transition-state theory on rev-vdW-DF2//r2SCAN+rVV10 gives the reaction [C4H9S]* + MoCl5 → Cl* + [C4H9S]MoCl4 at a full inhibitor layer of butanethiol (bound by BuSH → C4H9S* + ½ H2; 6.1 per nm²) on clean Co(0001) surface (1.47 nm² slab cell, gas phase at 10 Pa) (remark: not checked against measurements; a higher saddle may lie on the way; an inhibitor lifts off the surface, over an unknown barrier; from a constrained structure, not a true saddle; includes a rearrangement of the surface; the adsorbed precursor is ionized, so this holds only at about one per cell; the top may be a constrained point on the way into the layer; with estimated vibrations) an Arrhenius activation energy referenced to the adsorbed state at 400 °C of 2.96 eV and a log k (base 10, k in s⁻¹) for the surface reaction from the adsorbed state at 400 °C of -10.0.

transition-state theory on rev-vdW-DF2//r2SCAN+rVV10 predicts that the reaction O-H* + Ru(tmm)(CO)3 → O-Ru(CO)3(tmm·H)* (Ru(tmm)(CO)3 = tricarbonyl(trimethylenemethane)ruthenium) at a full inhibitor layer of (dimethylamino)trimethylsilane (bound by SiMe3(NMe2) + H* → SiC3H9* + C2H7N; 2.5 per nm²) on alpha-cristobalite SiO₂(101) with 4.9 surface hydroxyls per nm² present as single silanols (1.63 nm² slab cell, gas phase at 10 Pa) (remark: not checked against measurements; from a constrained structure, not a true saddle; with estimated vibrations) has an Arrhenius activation energy referenced to the adsorbed state at 250 °C of 2.36 eV, a log k (base 10, k in s⁻¹) for the surface reaction from the adsorbed state at 250 °C of -10.3, a log10 of the back-reaction rate constant in s⁻¹ at 250 °C of 5.5 and a log₁₀ of the forward reaction rate per surface site (s⁻¹) at 250 °C, back reaction ignored of -20.9.

transition-state theory on HSE06-D3(BJ)//r2SCAN+rVV10 gives the reaction Ru(PhEt)(Et-chd) → RuC8H12* + C8H10* (and then C8H10 leaves to the gas; Ru(PhEt)(Et-chd) = (1-ethyl-1,4-cyclohexadiene)(ethylbenzene)ruthenium) on OH-terminated amorphous Ta₂O₅ (4.7 OH nm⁻²) (1.27 nm² slab cell, gas phase at 10 Pa) (remark: r2SCAN+rVV10 missed its lab check on sticking probabilities; a lower path may exist; crowded by its periodic images; one patch of a glass that a learned potential made; the saddle may be that of another motion; the slab has a lower form) an Arrhenius activation energy referenced to the adsorbed state at 250 °C of 1.90 eV, a log k (base 10, k in s⁻¹) for the surface reaction from the adsorbed state at 250 °C of -4.8, a log10 of the back-reaction rate constant in s⁻¹ at 250 °C of 6.1 and a lg of the reactive collision probability at the surface at 250 °C of -8.1.

transition-state theory on optB88-vdW//r2SCAN+rVV10 predicts that the reaction Mo(PhEt)2 → C16H19Mo* + H* (by C-H scission; Mo(PhEt)2 = bis(ethylbenzene)molybdenum) at a full inhibitor layer of butanethiol (bound by BuSH → C4H9S* + ½ H2; 6.1 per nm²) on clean W(110) surface (1.48 nm² slab cell, gas phase at 10 Pa) (remark: not checked against measurements; a structure isn't fully relaxed; from a constrained structure, not a true saddle; the inhibitors move aside, over an unknown barrier; with estimated vibrations) has an Arrhenius activation energy referenced to the adsorbed state at 250 °C of 6.34 eV, a log k (base 10, k in s⁻¹) for the surface reaction from the adsorbed state at 250 °C of -49.5 and a lg of the reactive collision probability at the surface at 250 °C of -61.6.

transition-state theory on optB88-vdW//r2SCAN+rVV10 gives the reaction Hf(NMe2)4 → C8H23HfN4* + H* (by C-H scission; Hf(NMe2)4 = tetrakis(dimethylamido)hafnium) at a full inhibitor layer of benzenethiol (bound by PhSH → C6H5S* + ½ H2; 1.9 per nm²), less one molecule per cell, on clean Ru(0001) surface (1.57 nm² slab cell, gas phase at 10 Pa) (remark: not checked against measurements; with estimated vibrations) an Arrhenius activation energy referenced to the adsorbed state at 250 °C of 0.46 eV, a log k (base 10, k in s⁻¹) for the surface reaction from the adsorbed state at 250 °C of 8.6, a log10 of the back-reaction rate constant in s⁻¹ at 250 °C of 7.1 and a lg of the reactive collision probability at the surface at 250 °C of 0.0.

transition-state theory on HSE06-D3(BJ)//r2SCAN+rVV10 predicts that the reaction N-H* + Ir(MeCp)(chd) → N-Ir(chd)* + MeCpH (Ir(MeCp)(chd) = (1,3-cyclohexadiene)(methylcyclopentadienyl)iridium) on amorphous Si3N4 with 4.3 NH2 and 4.3 NH per nm² (1.16 nm² cell, gas at 10 Pa) (remark: r2SCAN+rVV10 missed its lab check on sticking probabilities; a higher saddle may lie on the way; its edge-sharing tetrahedra may be unusually reactive; one patch of a glass that a learned potential made; the slab has a lower form) has an Arrhenius activation energy referenced to the adsorbed state at 250 °C of 1.86 eV, a log k (base 10, k in s⁻¹) for the surface reaction from the adsorbed state at 250 °C of -6.0 and a lg of the reactive collision probability at the surface at 250 °C of -14.9.

transition-state theory on r2SCAN+rVV10 gives the reaction [C4H9S]* + MoCl5 → Cl* + [C4H9S]MoCl4 at a full inhibitor layer of butanethiol (bound by BuSH → C4H9S* + ½ H2; 6.5 per nm²), less one molecule per cell, on bare NiAl(110) (0.92 nm² cell, gas at 10 Pa) (remark: not checked against measurements; a lower path may exist; each molecule is taken to wait as the bound ion; from a constrained structure, not a true saddle; the adsorbed precursor is ionized, so this holds only at about one per cell; the reference layer relaxed to a lower form; the top may be a constrained point on the way into the layer; with estimated vibrations) an Arrhenius activation energy referenced to the adsorbed state at 400 °C of 1.33 eV, a log10(ν / s⁻¹) of the reaction out of the adsorbed state at 400 °C of 12.2 and a log k (base 10, k in s⁻¹) for the surface reaction from the adsorbed state at 400 °C of 2.2.

transition-state theory on r2SCAN+rVV10 predicts that the reaction MoO2Cl2 → MoO2Cl2* (between the inhibitors) at a full inhibitor layer of isopropanol (bound by iPrOH → C3H7O* + ½ H2; 5.0 per nm²), less one molecule per cell, on bare TiN(100) (1.78 nm² cell, gas at 10 Pa) (remark: not checked against measurements; a lower path may exist; from a constrained structure, not a true saddle; the top may be a constrained point on the way into the layer; with estimated vibrations) has an Arrhenius activation energy referenced to the adsorbed state at 400 °C of 1.27 eV, a log10(ν / s⁻¹) of the reaction out of the adsorbed state at 400 °C of 14.8, a log k (base 10, k in s⁻¹) for the surface reaction from the adsorbed state at 400 °C of 5.4, a log10 of the back-reaction rate constant in s⁻¹ at 400 °C of -9.5 and a lg of the reactive collision probability at the surface at 400 °C of -0.1.

transition-state theory on optB88-vdW//r2SCAN+rVV10 predicts that the reaction O-H* + Hf(NMe2)4 → O-Hf(NMe2)3* + HNMe2 (Hf(NMe2)4 = tetrakis(dimethylamido)hafnium) at a full inhibitor layer of CF3C2H4SH (bound by CF3C2H4SH + OH* → C3H4SF3* + H2O; 3.3 per nm²) on OH-terminated amorphous HfO₂ (6.7 OH nm⁻²) (1.19 nm² slab cell, gas phase at 10 Pa) (remark: not checked against measurements; an unconfirmed saddle; one patch of a glass that a learned potential made; with estimated vibrations) has an Arrhenius activation energy referenced to the adsorbed state at 250 °C of 0.68 eV, a log k (base 10, k in s⁻¹) for the surface reaction from the adsorbed state at 250 °C of 0.6, a log10 of the back-reaction rate constant in s⁻¹ at 250 °C of 10.8 and a lg of the reactive collision probability at the surface at 250 °C of -9.3.

transition-state theory on optB88-vdW//r2SCAN+rVV10 gives the reaction [C6H5N]H* + MoCl5 → [C6H5N]MoCl4* + HCl at a full inhibitor layer of aniline (bound by aniline + OH* → C6H6N* + H2O; 4.9 per nm²) on hydroxylated wurtzite ZnO(0001), with 5.6 bridging OH per nm² (1.44 nm² cell, gas at 10 Pa) (remark: not checked against measurements; from a constrained structure, not a true saddle; the adsorbed precursor is ionized, so this holds only at about one per cell; the polar slab has an unscreened field; with estimated vibrations) an Arrhenius activation energy referenced to the adsorbed state at 400 °C of 4.51 eV and a log k (base 10, k in s⁻¹) for the surface reaction from the adsorbed state at 400 °C of -21.7.

transition-state theory on rev-vdW-DF2//r2SCAN+rVV10 predicts that the reaction [C4H9S]* + Hf(NMe2)4 → NMe2* + [C4H9S]Hf(NMe2)3 (Hf(NMe2)4 = tetrakis(dimethylamido)hafnium) at a full inhibitor layer of butanethiol (bound by BuSH + OH* → C4H9S* + H2O; 3.8 per nm²) on disordered RuO2 layer on Ru(0001), with 3.8 OH per nm² (a model of ruthenium's native oxide) (1.57 nm² cell, gas at 10 Pa) (remark: not checked against measurements; from a constrained structure, not a true saddle; its electronic state is in doubt; one patch of a glass that a learned potential made; with estimated vibrations) has an Arrhenius activation energy referenced to the adsorbed state at 250 °C of 1.73 eV, a log k (base 10, k in s⁻¹) for the surface reaction from the adsorbed state at 250 °C of -6.7 and a lg of the reactive collision probability at the surface at 250 °C of -19.8.

transition-state theory on optB88-vdW//r2SCAN+rVV10 gives the reaction Ru(EtCp)2 → C14H17Ru* + H* (by C-H scission; Ru(EtCp)2 = bis(ethylcyclopentadienyl)ruthenium) on bare Ta(110) (1.23 nm² cell, gas at 10 Pa) (remark: r2SCAN+rVV10 missed its lab check on sticking probabilities; the adsorbed molecule has a nearly broken bond; with estimated vibrations) an Arrhenius activation energy referenced to the adsorbed state at 250 °C of 0.91 eV and a log k (base 10, k in s⁻¹) for the surface reaction from the adsorbed state at 250 °C of 5.3.

transition-state theory on HSE06-D3(BJ)//r2SCAN+rVV10 gives the reaction Ge-H* + MoO2Cl2 → Ge-Cl* + MoHO2Cl on Si₀.₅Ge₀.₅(100)-(2×1) slab with one H adsorbed on each atom of the surface dimers (1.22 nm² slab cell, gas phase at 10 Pa) (remark: r2SCAN+rVV10 missed its lab check on sticking probabilities; one random arrangement of the alloy) an Arrhenius activation energy referenced to the adsorbed state at 250 °C of 0.84 eV, a log k (base 10, k in s⁻¹) for the surface reaction from the adsorbed state at 250 °C of 4.2, a log10 of the back-reaction rate constant in s⁻¹ at 250 °C of 9.5 and a lg of the reactive collision probability at the surface at 250 °C of -7.0.

transition-state theory on HSE06-D3(BJ)//r2SCAN+rVV10 predicts that the reaction MoO2(acac)* + H2 → MoHO2* + Hacac on amorphous WO3 with 4.1 OH per nm² (a model of tungsten's native oxide), carrying the product of MoO2(acac)2 → MoO2(acac)* + acac* (1.46 nm² slab cell, gas phase at 10 Pa) (remark: not checked against measurements; one patch of a glass that a learned potential made; the precursor's own reaction is doubtful) has an Arrhenius activation energy referenced to the adsorbed state at 250 °C of 1.05 eV, a log k (base 10, k in s⁻¹) for the surface reaction from the adsorbed state at 250 °C of 0.0, a log10 of the back-reaction rate constant in s⁻¹ at 250 °C of 11.3 and a lg of the reactive collision probability at the surface at 250 °C of -12.7.

transition-state theory on rev-vdW-DF2//r2SCAN+rVV10 predicts that the reaction O-H* + Ru(tmm)(CO)3 → O-Ru(CO)3(tmm·H)* (Ru(tmm)(CO)3 = tricarbonyl(trimethylenemethane)ruthenium) at a full inhibitor layer of aniline (bound by aniline + OH* → C6H6N* + H2O; 4.3 per nm²) on OH-terminated amorphous InGaZnO₄ (6.9 OH nm⁻²) (1.16 nm² slab cell, gas phase at 10 Pa) (remark: not checked against measurements; from a constrained structure, not a true saddle; one patch of a glass that a learned potential made; the slab has a lower form; with estimated vibrations) has an Arrhenius activation energy referenced to the adsorbed state at 250 °C of 3.64 eV, a log k (base 10, k in s⁻¹) for the surface reaction from the adsorbed state at 250 °C of -22.2 and a lg of the reactive collision probability at the surface at 250 °C of -36.5.

transition-state theory on HSE06-D3(BJ)//r2SCAN+rVV10 gives the reaction O-H* + TiCl4 → O-TiCl3* + HCl at a full inhibitor layer of (dimethylamino)trimethylsilane (bound by SiMe3(NMe2) + H* → SiC3H9* + C2H7N; 3.4 per nm²), less one molecule per cell, on OH-terminated amorphous TiO₂ (4.1 OH nm⁻²) (1.46 nm² slab cell, gas phase at 10 Pa) (remark: not checked against measurements; one patch of a glass that a learned potential made; with estimated vibrations) an Arrhenius activation energy referenced to the adsorbed state at 250 °C of 0.82 eV, a log k (base 10, k in s⁻¹) for the surface reaction from the adsorbed state at 250 °C of 5.2, a log10 of the back-reaction rate constant in s⁻¹ at 250 °C of 6.0, a common logarithm of k_des in s⁻¹ for the volatile product at 250 °C of 12.7 and a lg of the reactive collision probability at the surface at 250 °C of -1.0.

transition-state theory on HSE06-D3(BJ)//r2SCAN+rVV10 predicts that the reaction O-H* + HfCp(NMe2)3 → O-Hf(C5H5)(NMe2)2* + HNMe2 (HfCp(NMe2)3 = (cyclopentadienyl)tris(dimethylamido)hafnium) on 4H-SiC(0001) with each outermost Si atom capped by a single OH (0.98 nm² slab cell, gas phase at 10 Pa) (remark: r2SCAN+rVV10 missed its lab check on sticking probabilities; a higher saddle may lie on the way; on the hexagonally stacked one of this polytype's two terraces) has an Arrhenius activation energy referenced to the adsorbed state at 250 °C of 0.15 eV, a log k (base 10, k in s⁻¹) for the surface reaction from the adsorbed state at 250 °C of 10.1 and a lg of the reactive collision probability at the surface at 250 °C of -2.5.

transition-state theory on HSE06-D3(BJ)//r2SCAN+rVV10 predicts that the reaction RuEt(CO)2* + H2 → RuH(CO)2* + C2H6 on wurtzite CoO(0001) with 5.7 bridging OH per nm² (a model of cobalt's native oxide), carrying the product of O-H* + RuCpEt(CO)2 → O-RuEt(CO)2* + CpH (1.40 nm² slab cell, gas phase at 10 Pa) (remark: not checked against measurements; a higher saddle may lie on the way) has an Arrhenius activation energy referenced to the adsorbed state at 250 °C of 0.49 eV, a log k (base 10, k in s⁻¹) for the surface reaction from the adsorbed state at 250 °C of 5.8, a log10 of the back-reaction rate constant in s⁻¹ at 250 °C of -1.7 and a lg of the reactive collision probability at the surface at 250 °C of -6.8.

transition-state theory on ωB97M-V//r2SCAN+rVV10 predicts that the reaction Mo(CO)6 → Mo(CO)5* + CO on NH₂/H-terminated Si(100)-(2×1) (one of each per dimer, all NH₂ on the same side of the dimer row) (1.18 nm² slab cell, gas phase at 10 Pa) (remark: r2SCAN+rVV10 missed its lab check on sticking probabilities) has an Arrhenius activation energy referenced to the adsorbed state at 250 °C of 1.46 eV, a log k (base 10, k in s⁻¹) for the surface reaction from the adsorbed state at 250 °C of -1.1, a log10 of the back-reaction rate constant in s⁻¹ at 250 °C of 3.6 and a lg of the reactive collision probability at the surface at 250 °C of -13.5.

transition-state theory on rev-vdW-DF2//r2SCAN+rVV10 predicts that the reaction HfCl4 → HfCl3* + Cl* at a full inhibitor layer of aniline (bound by aniline → C6H6N* + ½ H2; 3.4 per nm²) on bare W-terminated (0001) surface of WC (0.88 nm² slab cell, gas phase at 10 Pa) (remark: not checked against measurements; the inhibitors move aside, over an unknown barrier; the layer has a lower form; with estimated vibrations) has an Arrhenius activation energy referenced to the adsorbed state at 250 °C of 1.17 eV, a log k (base 10, k in s⁻¹) for the surface reaction from the adsorbed state at 250 °C of 1.8, a log10 of the back-reaction rate constant in s⁻¹ at 250 °C of -8.0 and a lg of the reactive collision probability at the surface at 250 °C of -9.1.

transition-state theory on r2SCAN+rVV10 predicts that the reaction Ta(NMe2)5 → Ta(NMe2)4* + NMe2* (Ta(NMe2)5 = pentakis(dimethylamido)tantalum) at a full inhibitor layer of bis(dimethylamino)dimethylsilane (bound by SiMe2(NMe2)2 → SiC4H12N* + C2H6N*; 1.3 per nm²), less one molecule per cell, on bare cubic TaN(100), distorted (1.54 nm² cell, gas at 10 Pa) (remark: not checked against measurements; from a constrained structure, not a true saddle; the ideal slab's distortion is peculiar to this cell; with estimated vibrations) has an Arrhenius activation energy referenced to the adsorbed state at 250 °C of 0.07 eV, a log10(ν / s⁻¹) of the reaction out of the adsorbed state at 250 °C of 13.1, a log k (base 10, k in s⁻¹) for the surface reaction from the adsorbed state at 250 °C of 12.4 and a log10 of the back-reaction rate constant in s⁻¹ at 250 °C of 10.9.

transition-state theory on rev-vdW-DF2//r2SCAN+rVV10 predicts that the reaction Ru(tmm)(CO)3 → Ru(tmm)(CO)2* + CO* (Ru(tmm)(CO)3 = tricarbonyl(trimethylenemethane)ruthenium) at a full inhibitor layer of p-toluidine (bound by toluidine → C7H8N* + ½ H2; 4.0 per nm²) on bare Cu(111) (1.48 nm² cell, gas at 10 Pa) (remark: not checked against measurements; a surface atom is drawn up, over an unknown barrier; an unconfirmed saddle; the inhibitors move aside, over an unknown barrier; with estimated vibrations) has an Arrhenius activation energy referenced to the adsorbed state at 250 °C of 1.99 eV, a log k (base 10, k in s⁻¹) for the surface reaction from the adsorbed state at 250 °C of -6.6, a log10 of the back-reaction rate constant in s⁻¹ at 250 °C of 8.5 and a log₁₀ of the forward reaction rate per surface site (s⁻¹) at 250 °C, back reaction ignored of -17.6.

transition-state theory on optB88-vdW//r2SCAN+rVV10 predicts that the reaction O-H* + MoO2Cl2 → O-MoO2Cl* + HCl at a full inhibitor layer of (dimethylamino)dimethyl(octyl)silane (bound by SiMe2(nOct)(NMe2) + H* → SiC10H23* + C2H7N; 2.7 per nm²) on OH-terminated amorphous Al₂O₃ (7.2 OH nm⁻²) (1.11 nm² slab cell, gas phase at 10 Pa) (remark: not checked against measurements; an unconfirmed saddle; one patch of a glass that a learned potential made; the slab has a lower form; with estimated vibrations) has an Arrhenius activation energy referenced to the adsorbed state at 400 °C of 1.41 eV, a log k (base 10, k in s⁻¹) for the surface reaction from the adsorbed state at 400 °C of 0.2 and a lg of the reactive collision probability at the surface at 400 °C of -11.2.